formula & symmetry & method & formation energy [eV atom⁻¹] \\
\hline
TlGeTe$_{2}$ & P2$_{1}$/c, monoclinic & r2SCAN & -0.20 \\
Cu$_{4}$Ge$_{2}$HI$_{4}$Br & P$\bar{3}$m1, trigonal & HSEsol & -0.28 \\